Calculated properties

orthorhombic Ge1 O4 Pb1 [Cmmm] (fixed TiGeO<sub>4</sub> cell) was studied in DFT-r2SCAN, where its computed band gap equals 1.4 eV.
Within MACE-MPA-0 (machine-learned potential), D022 MoAl<sub>3</sub> is found to have a bulk modulus of 152 GPa.
monoclinic ordered Ga<sub>0.75</sub>Al<sub>0.25</sub>N [Pm] was studied in r²SCAN+D3(BJ), where its electron effective mass equals 0.22 electron masses.
Within DFT (LDA), orthorhombic Re<sub>2</sub>Se<sub>3</sub>Te [Pmn2<sub>1</sub>] (remark: doubtful: it includes the strain energy of another functional's geometry) is found to have a formation energy of 0.1 eV per atom.